Calculated properties

Formula & Space group & Case & Theory & Remark & ΔH$_{f}$ [eV per atom] \\
\hline
HfFeZn$_{4}$ & No. 216 & - & AM05 & doubtful: it includes the strain energy of another functional's geometry & -0.12 \\
NiSnN$_{2}$ & No. 122 & - & vdW-DF2 & doubtful: it includes the strain energy of another functional's geometry & 0.39 \\
GeSeS & No. 59 & (4,4) superlattice & rev-vdW-DF2 & - & -0.28 \\
ZrI$_{2}$Cl & No. 40 & - & rev-vdW-DF2 & - & -1.49 \\
TaMoS$_{3}$Se & No. 26 & - & HSE06 hybrid DFT & doubtful: it includes the strain energy of another functional's geometry & -0.98 \\
ZrNi$_{2}$SiGe & No. 107 & (1,1) superlattice & HSE06 hybrid DFT & doubtful: it includes the strain energy of another functional's geometry & -0.76 \\
Pd2AgAl & P4/mmm & - & r2SCAN meta-GGA & - & -0.63 \\
U$_{2}$SbAsSe$_{2}$ & No. 11 & (2,2) superlattice & BEEF-vdW & doubtful: it includes the strain energy of another functional's geometry & -0.93 \\